First-principles data

crystal & symmetry & case & functional & remark & result \\
\hline
Pt4Ag & R-3m & - & BEEF-vdW & doubtful: it includes the strain energy of another functional's geometry & energy of formation 0.02 eV/atom \\
Nb6PtAl & Pm-3 & Ga substituting for Al, 1 in 4 & HSE06 hybrid DFT & - & density of states within about 0.4 eV of the Fermi level 0.974 states/eV per atom \\
In8Te3Se4S & P3m1 & substitutional Bi on the Se site (site 3 of 4), 1 in 12 & r2SCAN+D3(BJ)-ATM & doubtful: it includes the strain energy of another functional's geometry & substitution energy 2.05 eV \\
Sb2S2Te & R3m & two-dimensional (2D) nanosheet, 1 layer & r2SCAN meta-GGA & - & mean electron mass 0.19 m_e \\
Ti4NiZn(1 1 0) & P4/mmm & 8.4 Å film & r2SCAN+rVV10 & doubtful: the cells may be in different spin or electronic states, so their differences needn't come from the stated change & spin polarisation near the Fermi level 10.59 % \\
La3CuO6 & P2/m & - & r2SCAN+D3(BJ)-ATM & doubtful & mean electron mass 2.11 m_e \\
Ni2AuSn4 & R-3m & substitutional As on the Au site, 1 in 4 & r2SCAN meta-GGA & - & lattice constant a 4.280 Å; lattice constant c 26.32 Å; mean distance from the doped site to its 8 nearest neighbours 2.839 Å; change in volume per atom 0.957 % \\
La2Co3PtAs4 & P-4m2 & neutral As vacancy (site 3 of 3), 30-atom cell & SOGGA & - & density of states within about 0.4 eV of the Fermi level 0.701 states/eV per atom; spin polarisation near the Fermi level -15.68 %; net spin moment of the cell 3.752 μB; largest spin moment on one atom 1.331 μB \\
In5GaP4Sb2 & C222 & neutral In-on-P antisite, 24-atom cell, from the pure elements & SevenNet-l3i5+D3(BJ) (machine-learned potential) & - & defect formation energy 1.54 eV \\
Ta2WMo2 & Fmm2 & neutral Ta vacancy (next to 4 Mo and 4 Ta), 35-atom cell, from the pure elements & BEEF-vdW & doubtful: it includes the strain energy of another functional's geometry & defect formation energy 3.64 eV \\
Os2SiGe & P21 & - & SevenNet-0 (machine-learned potential) & - & bulk modulus 207 GPa \\
Al4GaN3As2 & P1 & - & MS-PBEl & - & volume 14.8 Å³/atom \\